HISS run on V_N carrying 2 extra H atoms near the Al2O3/GaN(0001) heterointerface, interface 2 (Al2O3 on N-polar GaN(000-1)), 6.2 Å into the GaN (remark: one site in one model; the same calculation in HSE06 missed its lab check) finished: (+1/-1) charge transition level above the VBM of GaN = 3.71 eV